Simulation summary

We ran r2SCAN ΔSCF on r2SCAN+rVV10 geometries on a surface Ir atom (bonded to H and 9 Ir, and to Si of the adsorbate; 0.2 Å above the adsorbate-free surface's top heavy atom; one of 3 alike) beside reacted SiH4 (split into SiH (on Ir) and 3 × H (on Ir)) on uncovered (111) face of iridium (surface coverage 0.98 nm⁻²) (remark: its lab check passed, but had no case like this; other products may be lower) and found that its Ir 4f7/2 binding energy (referenced to the Fermi level, calibrated to one measured line) is 60.79 eV, its Ir 4f7/2 binding energy shift relative to the substrate peak is -0.02 eV, its initial-state contribution to the substrate-referenced iridium 4f7/2 binding-energy shift is -0.29 eV and its final-state component of the Ir 4f7/2 CLS (referenced to the substrate line) is 0.27 eV.